Formula; Space group; Case; Theory; Change in net magnetic moment per vacancy [μ_B]
Cs2CuNbS4; Fddd; neutral S vacancy; r2SCAN meta-GGA; 0.00
InNTi2 MAX phase; -; neutral Va_In defect; r2SCAN meta-GGA; 0.00
CaMg3O12Si4; C2, no. 5; neutral Va_Si defect; r2SCAN meta-GGA; 0.00
CaPt2Zn4; I4/mmm; neutral Zn vacancy; r2SCAN meta-GGA; 0.00
S3ScSi; P-31m, no. 162; neutral Va_S defect; r2SCAN meta-GGA; 0.00
Cu3Li4Mn3O16Sn2; Cm, no. 8; neutral Va_O defect; r2SCAN meta-GGA; 1.68
InSbSe; P-3m1, no. 164; neutral Va_In defect; r2SCAN+rVV10; 0.00
Cu2GeS4Sr; P3221, no. 154; neutral Va_Cu defect; r2SCAN meta-GGA; 0.00
ordered Ga0.25Al0.75Sb; P-43m, no. 215; neutral Va_Ga defect; r2SCAN+rVV10; 0.00
Ge2MnSe4; Pnma, no. 62; neutral Va_Ge defect; r2SCAN meta-GGA; 1.14
MoN2Ti; Pnma, no. 62; neutral Va_N defect; r2SCAN meta-GGA; 0.00
Mg2MnF6; P-31m; neutral Mn vacancy; r2SCAN+rVV10; 4.65